Computed values

With HSE06@PBE, we obtain for a slab model of the (010) surface of ZrO2 (about 8 Å thick) an electron affinity of 1.35 eV.
With r2SCAN, we obtain for a (100)-oriented surface of IrSbTe (Pca21) (6.4 Å film) (remark: doubtful: it includes the strain energy of another functional's geometry) a surface energy of 1.00 J/m².
Calculations on the (11-20) surface of CuPt-ordered InGaAs2 (R3m) (8.4 Å film) with PBE yield an electron affinity of 4.02 eV.
Calculations on Ge_Si^× (site 1 of 2) in GeSi2N4 (Cc) (28-atom cell, from the pure elements) with LDA (remark: doubtful: it includes the strain energy of another functional's geometry) yield a defect formation energy of 2.39 eV.
With vdW-DF-cx, we obtain for Te_P in GaAl2PAs2 (Cm) (1 in 6) (remark: doubtful: it includes the strain energy of another functional's geometry) a substitution energy of 1.43 eV.
Calculations on a (0001)-oriented surface of lonsdaleite (C) (14.6 Å film, hydrogen-capped) with HSE06@PBE yield an electron affinity of 0.71 eV.
With PBE, we obtain for CuNi3Sn2 (Immm) a volume of 14.9 Å³ per atom.
Calculations on a (100)-oriented surface of Hf5C2N3 (R-3m) (5.6 Å film) with PBE yield a density of states within about 0.2 eV of the Fermi level of 0.529 states/eV per atom.
With PET-MAD-S 1.6 (machine-learned potential), we obtain for a (110)-oriented surface of Nb2Mo3 (I4/mmm) (4.5 Å film) a surface energy of 2.62 J/m².
With PBEsol, we obtain for the (0001) surface of HfTi3 (P63/mmc) (9.3 Å film) a work function of 4.48 eV.
With LDA, we obtain for a (0001)-oriented surface of LiFe6Ge4 (R-3m) (12.8 Å film) a work function of 4.97 eV.
With PBE, we obtain for Va_Rh^× in spinel ZnRh2O4 (56-atom cell) a net spin moment of the cell of 0.999 μB and a largest spin moment on one atom of 0.084 μB.
With PBEsol, we obtain for the (100) surface of TaWMoSi6 (Fmm2) (9.1 Å film) a density of states within about 0.2 eV of the Fermi level of 0.586 states/eV per atom.
Calculations on a (110)-oriented surface of anatase-type SnO2 (4.3 Å film) with PBEsol yield an ionization potential of 6.42 eV. In experiments on SnO2 (P42/mnm), the ionisation energy is 7.9 eV.
Calculations on Va_Zr^× in Hf2ZrC2N (P3m1) (under +2.4% of biaxial strain in the (0001) plane, 24-atom cell, from the pure elements) with PBEsol (remark: doubtful: it includes the strain energy of another functional's geometry) yield a defect formation energy of 7.27 eV.
Calculations on ordered Sn0.25Ge0.375Si0.375 (P1) with PBEsol yield a density of states within about 0.4 eV of the Fermi level of 0.074 states/eV per atom.